First-principles data

| Crystal | System | Theory | Remark | Log10 of the net rate per site in s⁻¹, ignoring competing reactions (150 °C) | Log10 of the net rate per site in s⁻¹, ignoring competing reactions (250 °C) | Log10 of the net rate per site in s⁻¹, ignoring competing reactions (350 °C) | Log10 of the net rate per site in s⁻¹, ignoring competing reactions (450 °C) |
|---|---|---|---|---|---|---|---|
| amorphous HfO2 surface with an OH density of 6.7 nm⁻² | reaction C6H13S* + H* → HexSH at a full inhibitor layer of hexanethiol (bound by HexSH + OH* → C6H13S* + H2O; 4.2 per nm²), 1.19 nm² supercell | transition-state theory on r2SCAN+rVV10 | this method missed its lab check on layers' densities and losses; one patch of a glass that a learned potential made; the loss may only thin the layer | 4.8 | 7.5 | 9.3 | 10.4 |